DFT results

homogeneous gas reaction in which InCl3 and SiH(CH3)3 swap ligands to yield InHCl2 and SiCl(CH3)3 by PBE0-D3(BJ)//ωB97X-D3(BJ) (remark: not checked against measurements) => singlet TS enthalpy relative to isolated reactants (T = 298 K) 39.8 kJ mol⁻¹
initially adsorbate-free Al(100) slab with F added at an areal density of 9.4 nm⁻², recoil ejection of AlF from the surface, kick along the outward normal to the group AlF as a whole, which has 4 Al-F bonds to the surface and whose Al lies 2.09 Å below the highest atom, 1.27 nm² cell at 0 K, one trajectory after a recoil of 10.63 eV, the departing fragment being the kicked atoms with any ligands that hung on them, less any that have broken away by r2SCAN molecular dynamics (remark: may be off, as the trajectory didn't conserve energy well) => normal kinetic energy of the departing fragment at 93.62 fs 1.39 eV, normal kinetic energy of the departing fragment at 117.09 fs 0.74 eV, normal kinetic energy of the departing fragment at 146.97 fs 0.92 eV, normal kinetic energy of the departing fragment at 177.29 fs 0.35 eV, normal kinetic energy of the departing fragment at 209.41 fs 0.31 eV, normal kinetic energy of the departing fragment at 268.2 fs 0.08 eV
trigonal tantalum heminitride (Ta2N) [P-31m], interstitial P diffusion, at rest P takes a site of N and pushes that atom out, in the fastest direction, within the (001) plane, under 1 bar each of PH3 and H2, as if the solution stayed dilute and no compound formed by PBEsol + harmonic transition-state theory on rescaled r2SCAN geometries and vibrations (remark: not checked against measurements; the lowest interstitial has a host atom off its site, which may take a high barrier to reach; in the undisturbed crystal it would dissolve less, bind to vacancies more strongly and perhaps move faster; one saddle of the network is mostly a move of host atoms, with an assumed prefactor; reaching this path from the most stable site may cost more) => log10 P (permeability in atoms/m/s, T = 100 °C) -41.7, log10 P (permeability in atoms/m/s, T = 400 °C) -13.1, log10 P (permeability in atoms/m/s, T = 800 °C) 0.3
a-InGaZnO (In:Ga:Zn = 1:4:1), O atom (bonded to 2 In and 2 Ga; to 1 In and 2 Ga without the defect; 2.62 Å from the defect) at an O vacancy with one H 2.6 Å away (charge -1; as H on metal; the missing O was bonded to 1 In and 2 Ga; the metals nearest to the vacant site are Ga at 1.4 Å, In at 1.9 Å, Ga at 2.1 Å, Zn at 3.1 Å and Ga at 3.4 Å) by r²SCAN (remark: such values missed their lab check; a learned potential made the glass; metals trap two of the electrons, and in HSE06 such forms are almost never as stable as charge +1) => NQCC C_Q for ¹⁷O 3.95 MHz, electric-field-gradient (EFG) asymmetry η 0.84
one-third dissociated H2S monolayer on zinc-blende ZnS(110) (one molecule per surface Zn, fragments SH and H), those unreacted S-H bonds that were held in place (5 per cell) around the step S-H* + MoO2Cl2 → S-MoO2Cl* + HCl, 1.2 nm² cell by finite-field PBEsol (remark: not checked against measurements; each bond is taken as a local mode) => total infrared stretching intensity before the reaction step, polarised perpendicular to the surface 45 km/mol
orthorhombic zirconium disilicide (ZrSi2) [Cmcm], F interstitial defect (F_i), most stable site, F next to 1 Si and 1 Zr by r²SCAN => F vibrational energy ħω (lowest of three modes, frozen host lattice) 26 meV, F LVM energy (middle of 3 modes, fixed host) 43 meV, ħω_max of the three F modes (fixed host) 68 meV
ordered Hf0.5Zr0.5O2 [Pc], complex formed by a substitutional Si impurity at the Hf site and a substitutional Sr impurity at the Hf site (Si_Hf–Sr_Hf), an ordered alloy, in its lowest form at each charge by HSE (remark: not checked against measurements) => P_min (q = -2, EF at VBM), lowest principal value of the elastic dipole tensor Pij (P > 0 for expansion) -0.5 eV, intermediate principal value of the elastic dipole tensor (positive = expansive) for charge state -2, Fermi level at the VBM 18.9 eV, largest principal elastic dipole component, q = -2, Fermi level referenced to and set at the VBM (positive sign for lattice dilation) 26.7 eV
gas-phase dissociation La(iPr-fmd)3 → La(iPr-fmd)2 + iPr-fmd, iPr-fmd: N,N'-diisopropylformamidinato by B2GP-PLYP-D3(BJ)//ωB97X-D3(BJ) (remark: not checked against measurements) => bond dissociation energy at 0 K 5.26 eV
cubic ordered In0.25Al0.75As [P-43m], substitutional P impurity at the In site (P_In), an ordered alloy by DD-RSH-CAM => (+/2+) thermodynamic transition level above the valence band edge 0.92 eV, (+/2+) thermodynamic transition level below the conduction band edge 1.33 eV, (0/+) thermodynamic transition level above the valence band edge 1.29 eV, (0/+) thermodynamic transition level below the conduction band edge 0.96 eV, (-/0) thermodynamic transition level above the valence band edge 1.91 eV, (-/0) thermodynamic transition level below the conduction band edge 0.35 eV
wurtzite ZnO in which 1 Zn atoms are replaced by Be, in 16 formula units, stress-free, space group Pm by HSE06 on r2SCAN+rVV10 geometries (remark: not checked against measurements; the wurtzite cell's phonons weren't tested) => calculated band gap 2.7 eV
InAs (F-43m) with Hg on 6.25% of the In sites (1.1×10²¹ cm⁻³), periodic array of neutral dopants, at the undoped r2SCAN+rVV10 lattice, no spin-orbit coupling by HSE06 on r2SCAN geometries (remark: not checked against measurements) => doping-induced valence band edge shift (aligned at the host cores) 0.169 eV, Bloch character retained by the valence band edge 95 %, Hg contribution to the valence band maximum 4.5 %, energy shift of the bottom of the conduction band on doping, with the cores of the host atoms lined up 0.046 eV, Bloch character retained by the conduction band edge 100 %, Hg character of the CBM 2.9 %
SrZrO3 perovskite with 2 Bi on Sr sites and 1 strontium vacancy per 8 f.u., lowest arrangement found, stress-free, space group Pm by r2SCAN+rVV10 (remark: not checked against measurements) => avg. bond distance for Sr 2.661 Å, d_min of Sr bonds 2.483 Å, effective coordination number of Sr 7.9, greatest distance of any Sr atom from its ideal site 0.23 Å, avg. bond distance for Bi 2.343 Å, d_min of Bi bonds 2.260 Å